PBEsol ΔSCF on r2SCAN+rVV10 geometries predicts that a surface Hf atom (bonded to 6 O; 0.8 Å below the adsorbate-free surface's top heavy atom) beside intact adsorbed HCOOH on clean monoclinic HfO2(001) surface (adsorption density 0.95 nm⁻²) (remark: its lab check passed, but had no case like this; the surface is metastable, as it has a lower form; its calibration, in a metal, may not carry over; at best metastable, as a reacted form is lower; a bond of the surface opens; less sure for a transition metal in a compound) has an E_B(Hf 4f7/2) (adsorbate-free surface E_vac = 0, calibrated to one experimental line) of 21.95 eV.